SiI₃CH₃* → SiI₂CH₃* + I* on the Si-terminated NbSi₂(101̄2) surface | harmonic transition-state theory on rev-vdW-DF2 (remark: this method missed its lab check on barriers) | log10 of the backward rate constant in s⁻¹ (300 °C, per site at unit coverages) -2.4 | log10 of the reaction probability per collision from the gas (300 °C) -0.4
PH3 adsorbed on bare Ru(0001), coverage 0.99 per nm², reacted: split into P (on Ru) and 3 × H (on Ru), 3 P-H bonds opened | RPBE (remark: the same calculation in r2SCAN+rVV10 missed its lab check; other products may be lower) | reactive adsorption energy from the gas (negative if exothermic) -3.17 eV
gas-phase dissociative ionization e⁻ + Ti(iPr)Cl3 → Ti(iPr)Cl2⁺ + Cl + 2 e⁻ | ωB97M-V//ωB97X-D3(BJ) (remark: not checked against measurements) | thermochemical threshold energy at 0 K 11.67 eV
the reaction CHC(O)CF2O* → CHC(CF2)O* + O* on Cu(111) | r²SCAN+rVV10//rev-vdW-DF2 (remark: the same calculation in rev-vdW-DF2 missed its lab check) | activation barrier from the adsorbed reactant 1.71 eV
free-standing (001) slab of polar orthorhombic (Pca21) Hf₀.₅Zr₀.₅O₂ with 4 cation layers, polar axis along c, alternating Hf and Zr planes, 1 OH⁻ adsorbed on the positive surface and 1 H⁺ on the negative surface per 26 Å² cell | r²SCAN+rVV10 (remark: not checked against measurements) | effective coordination number in cation layer 1 (counted from the polarization's positive face) 5.5 | effective coordination number in cation layer 2 (counted from the polarization's positive face) 6.8 | effective coordination number in cation layer 3 (counted from the polarization's positive face) 6.6 | effective coordination number in cation layer 4 (counted from the polarization's positive face) 5.7
loss of one H atom from adsorbed HCOOH to the W(110) surface, leaving COOH* and H* | r²SCAN+rVV10//rev-vdW-DF2 (remark: the same calculation in rev-vdW-DF2 missed its lab check) | activation barrier from the adsorbed reactant 0.47 eV | energy of the transition state relative to the gas-phase reactant -1.65 eV
InGaZnO4 (P2/m), W on In's site next to a vacancy of Zn, Ga and Zn ordered in rows, charge +2, spin 1/2, on the In site with 6 O at a mean 2.19 Å, about C1 symmetry, nucleus: Ga with 4 O at 1.85 to 1.88 Å, 2.54 Å from the atom with the most spin | HSE06 hybrid DFT (remark: not fully relaxed; the isotropic part lacks core polarization) | isotropic ⁶⁹Ga hyperfine coupling a -49.2 MHz | axial ⁶⁹Ga hyperfine coupling b (A∥ = a + 2b) 0.76 MHz
gas-phase dissociative ionization e⁻ + Ga(OMe)3 → Ga(OMe)2⁺ + OCH3 + 2 e⁻ | PBE0-D3(BJ)//ωB97X-D3(BJ) (remark: not checked against measurements) | thermochemical threshold energy at 0 K 10.89 eV